Ba4BiSb [Cmcm]
functional: PBEsol
atomic volume: 44.3 Å³/atom